{"compound": "AgCu4ZnO8", "space_group": "I-4m2", "system": "(111) surface", "method": "r2SCAN", "surface energy [J/m²]": 0.98}
{"compound": "In2AgLiS4", "space_group": "I-4", "method": "r2SCAN", "net magnetic moment [μB per atom]": 0.00}
{"compound": "Al3Co2YSi2O12", "space_group": "I41/acd", "method": "r2SCAN+U", "density [g/cm³]": 4.47, "energy above competing phases [meV/atom]": 40}
{"compound": "NiWB2", "space_group": "Cmcm", "system": "(150) surface", "method": "r2SCAN", "work function [eV]": 4.85}